Computed values

Task: estimate the a fit to the RPA's screening (on r2SCAN's bands) result for SrY2O4 (Pnma).
Answer: inverse screening length 1.42 Å⁻¹

Q: What does r2SCAN give for a neutral Ga vacancy in Ho2Ir3Ga9 (Cmcm) (Ga-rich)?
A: The formation enthalpy is 2.0 eV.

Task: estimate the HSE06+D3 result for a neutral S vacancy (VS) in bismuth disulfide (C2/m).
Answer: vacancy-induced change in total magnetic moment 0.00 Bohr magnetons

Task: estimate the r2SCAN result for the (111) face of L12 LuPt₃.
Answer: work function Φ 4.6 eV

Task: estimate the r2SCAN result for the (110) surface of Cu6ZnO8 (Fm-3m).
Answer: E_surf 0.9 J/m2

Task: estimate the r2SCAN result for the (110) face of Hf₃Pd₄As₄ (Immm).
Answer: E_surf 0.8 J/m2

Task: estimate the r2SCAN result for the (21-30) surface of InMo3Se3 (P63/m) (remark: perhaps lowered by a distortion).
Answer: E_surf 0.1 J/m2

Q: What does band alignment (HSE06, as a correction to r2SCAN+rVV10) give for the (100) face of Zn₂TeO₅ (C2/c)?
A: The min(CBO, VBO) with respect to rutile TiO₂ (HSE06) is -0.19 eV, the hole barrier Φ_h from rutile TiO₂ at the HSE06 level is 0.18 eV and the HSE06 conduction band offset at the most stable surface relative to rutile TiO₂ is -0.19 eV.

Q: What does r2SCAN+rVV10 give for Ba₃Al₃N₅ (P1̄)?
A: The modulus of elasticity in shear is 47 GPa and the Young's modulus is 122 GPa.

Q: What does r2SCAN give for the (001) surface of FeSbTe (P21/c)?
A: The work function Φ is 4.7 eV.

Task: estimate the r2SCAN+U result for the (201) face of dimagnesium titanate (Cmmm) (on: anion).
Answer: anion-site hydrogen adsorption energy ΔE_ads 0.06 eV

Task: estimate the r2SCAN+rVV10 result for zirconium orthogermanate (I4₁/a).
Answer: ΔH_f -2.9 eV per atom